Within GFN1-xTB (tight binding), AlRu7 (Fm-3m, No. 225) (+6.75% [110]/[001] shear strain) is found to have an elastic strain energy of 32.45 meV per atom and a shear stress τ of 11.37 GPa.

PbSn4S5 (R-3m) was studied in PBEsol, where its lattice parameter along the a axis equals 4.082 Å, its c-axis length equals 50.01 Å, its mass density equals 5.814 g/cm³, its average nearest-neighbour interatomic distance equals 2.878 Å, its min. Sn–1NN distance equals 2.868 Å and its maximum distance from Sn to its first-shell neighbors equals 2.877 Å. Experiment gives PbSn4S5 (montesite) a density of 5.66 g/cm³ (natural, massive; species status uncertain).

Within PBEsol+U, Bi2FeO6Sr (R3, No. 146) (+3% [0001] uniaxial strain) is found to have a maximum spin magnetic moment on a single atom of 4.091 Bohr magnetons.

Within r2SCAN, AlNi8 (I4/mmm, No. 139) is found to have a lattice parameter along the a axis of 7.415 Å, a c-axis length of 3.505 Å, a mass density of 8.557 g/cm³ and an average nearest-neighbour interatomic distance of 2.457 Å.

C2Cr2TaTi (P63/mmc, No. 194) was studied in PBEsol+DMFT, where its largest local d moment surviving at long times in the paramagnet equals 0.353 Bohr magnetons, its largest instantaneous d-shell moment m_inst equals 1.929 Bohr magnetons and its effective mass enhancement equals 1.298.

Within HSE06, ordered CsBa0.5Sr0.5TeF (P4mm, No. 99) (3 GPa) is found to have a lattice parameter along the a axis of 4.786 Å, a c-axis length of 10.54 Å, a mass density of 5.393 g/cm³, an average nearest-neighbour interatomic distance of 3.027 Å, a min. Ba–1NN distance of 2.658 Å and a maximum distance from Ba to its first-shell neighbors of 2.658 Å.

FeSbO4 (C2) was studied in HSE06, where its maximum spin magnetic moment on a single atom equals 4.136 Bohr magnetons.

Mg2CdSn3O6 (Cm) (+2.25% shear strain between [100] and [010]) was studied in rev-vdW-DF2, where its calculated E_g^dir equals 1.605 eV.

AlC2Nb4Zn (P-6m2, No. 187) was studied in PBEsol, where its average volume per atom equals 14.3 Å^3/atom.

Within HSE06, GeRh2SiSr (P4/nmm, No. 129) is found to have a heat of formation of -0.90 eV per atom.

Ga3N2P (R32, No. 155) was studied in HSE06, where its calculated band gap equals 2.84 eV.

Within HSE06, Ba2CuP2 (Cmc21, No. 36) (+4.5% [100]/[001] shear strain) (remark: doubtful: the run may have ended in a false, metastable or unconverged electronic or spin state) is found to have a DOS within ~0.2 eV of E_F of 0.397 states/eV per atom.

Within PBEsol, Ag2GeS2Se2Sr (P21212, No. 18) is found to have a relative energy E_rel (reference: C2 ordering) of 1.221 meV per atom.

F3P (Ama2, No. 40) (+1.5% (100) biaxial strain) was studied in HSE06+D3, where its lattice parameter along the a axis equals 7.952 Å, its length of lattice vector b equals 8.258 Å, its c-axis length equals 4.540 Å, its mass density equals 1.960 g/cm³, its average nearest-neighbour interatomic distance equals 1.576 Å and its min. P–1NN distance equals 1.575 Å.

CoGa2 (P4/mmm, No. 123) was studied in r2SCAN, where its calculated band gap equals 0.00 eV.

Within r2SCAN, CdHg5S2Te4 (P3m1, No. 156) is found to have an average volume per atom of 32.2 Å^3/atom.